First-principles data

Formula & Symmetry & System & Theory & Remark & Result \\
\hline
barium lanthanum zirconium oxide Ba2LaZrO6 & C2/m, #12 & ε = -2.4% along [010], all other strain components zero & TPSS & - & mean density of states in a window of roughly ±0.2 eV centred on EF 0.989 states/eV per atom \\
V4Si3Ge & R3, #146 & - & HSE06 & - & mean density of states in a window of roughly ±0.2 eV centred on EF 0.308 states/eV per atom \\
intermetallic HfMo5 & P4/mmm, #123 & - & HSE06 & - & mean density of states in a window of roughly ±0.2 eV centred on EF 0.416 states/eV per atom; G_VRH 115.1 GPa; Young's modulus (Voigt–Reuss–Hill average) 297.9 GPa; elastic tensor component C11 452.5 GPa; elastic tensor component C12 142.6 GPa; elastic tensor component C13 145.9 GPa \\
intermetallic BaMgAl3 & I-4m2, #119 & - & r2SCAN & - & mean density of states in a window of roughly ±0.2 eV centred on EF 0.344 states/eV per atom; polarization-averaged intraband plasma energy 3.847 eV; intraband plasma frequency ωp (E ∥ ab) 4.269 eV; unscreened plasma frequency along c 2.819 eV; (ρλ)_avg over directions 22.65 10⁻¹⁶ Ω m²; ab-plane ρ × λ 19.58 10⁻¹⁶ Ω m² \\
nickel selenide NiSe & R-3m, #166 & cell parameters taken from NiTe & r2SCAN+rVV10 & - & mean density of states in a window of roughly ±0.2 eV centred on EF 0.877 states/eV per atom; ⟨vF⟩ 3.453 10⁵ m/s \\
TiZrC2 & R-3m & - & LAK & - & mean density of states in a window of roughly ±0.2 eV centred on EF 0.127 states/eV per atom \\
intermetallic NbCuRhAl & P4mm, #99 & - & HSE06 & - & mean density of states in a window of roughly ±0.2 eV centred on EF 0.487 states/eV per atom; ⟨vF⟩ 4.658 10⁵ m/s \\
intermetallic V8Pd & I4/mmm, #139 & - & HISS & - & mean density of states in a window of roughly ±0.2 eV centred on EF 0.692 states/eV per atom \\
Ni2Al & Fd-3m & on the lattice of Ni2In & TPSS & - & mean density of states in a window of roughly ±0.2 eV centred on EF 1.282 states/eV per atom; highest spin magnetic moment among all atomic sites 0.000 μ_B \\
Cd2SeTe & P4/nmm, #129 & - & r2SCAN & - & mean density of states in a window of roughly ±0.2 eV centred on EF 0.210 states/eV per atom \\
intermetallic Ti2NbPt & Fm-3m, #225 & - & r2SCAN & - & mean density of states in a window of roughly ±0.2 eV centred on EF 1.023 states/eV per atom; ⟨vF⟩ 2.797 10⁵ m/s; polarization-averaged intraband plasma energy 4.497 eV; (ρλ)_avg over directions 9.487 10⁻¹⁶ Ω m² \\
lanthanum titanium gallium germanide LaTiGaGe2 & I-4m2, #119 & - & SCAN & doubtful: the average over energy may be far from the value at the Fermi level itself, and can even change the other way & mean density of states in a window of roughly ±0.2 eV centred on EF 0.692 states/eV per atom \\
Cu7Ge & Fm-3m & +2.25% shear strain between [110] and [001] & r2SCAN & - & mean density of states in a window of roughly ±0.2 eV centred on EF 0.257 states/eV per atom; ΔE vs. the undeformed cell 1.700 meV/atom; τ 2.021 GPa \\
intermetallic MoTa2W3 & Amm2, #38 & - & TM & - & mean density of states in a window of roughly ±0.2 eV centred on EF 0.446 states/eV per atom \\
2H-NbSe2 & P63/mmc & +4.5% biaxial strain in the (0001) plane, other dimensions held & rVV10 & - & mean density of states in a window of roughly ±0.2 eV centred on EF 1.151 states/eV per atom; ΔE vs. the undeformed cell 47.70 meV/atom; average of the two in-plane principal stresses (tension taken as positive) 6.630 GPa \\
Al2AsSb & P4/nmm & - & r2SCAN & doubtful & mean density of states in a window of roughly ±0.2 eV centred on EF 0.353 states/eV per atom \\